Calculated properties

Within r²SCAN+rVV10, the band of the rock of CH3 bonded to N (mixed with the N-C stretch of CH2 bonded to C and N; the higher in wavenumber of 2 such; 2 modes per cell) at the reacting site after the step Ge-H* + Hf(NEtMe)4 → Ge-Hf(NEtMe)3* + HNEtMe on Ge(100)-(2×1):H with one H bonded to each Ge of every dimer (1.3 nm² cell) (remark: the product may have lower forms) is found to have a proportion of the band due to the named motion of 34 %.
Within r²SCAN+rVV10, the band of the rock of CH3 bonded to Si (mixed with the antisymmetric Si-C stretch of CH3 bonded to Si; bend of OH bonded to two Hf; the 2nd highest in wavenumber of 3 such; 2 modes per cell) at the reacting site after the step O-H* + SiMe3(NMe2) → O-SiMe3* + HNMe2 on amorphous HfO2 surface carrying 6.7 × 10¹⁴ OH/cm² (1.2 nm² cell) (remark: one small patch, and a learned potential made the glass; the product may have lower forms) is found to have a proportion of the band due to the named motion of 55 %.
Within r²SCAN+rVV10, the band of the bend of SiH bonded to two N and O (the higher in wavenumber of 2 such; one mode per cell) at the reacting site after the step Hf-O-H* + SiH(NMe2)3 → Hf-O-SiH(NMe2)2* + HNMe2 (earlier: HfCl4 binds at O-H and loses Cl as HCl, then H2O replaces the grafted group's Cl with OH, releasing HCl (three times)) on (101)-oriented alpha-cristobalite SiO2 with 4.9 Q3 Si-OH surface sites per nm² (1.6 nm² cell) (remark: the product may have lower forms) is found to have a proportion of the band due to the named motion of 70 %.
Within r²SCAN+rVV10, the band of the bend of OH bonded to Si (3 modes per cell) at the reacting site before the step O-H* + HfCl4 → O-HfCl3* + HCl on (0001)-oriented β-Si3N4 with 6.0 OH and 6.0 NH surface species per nm² (1.5 nm² cell) is found to have a proportion of the band due to the named motion of 77 %.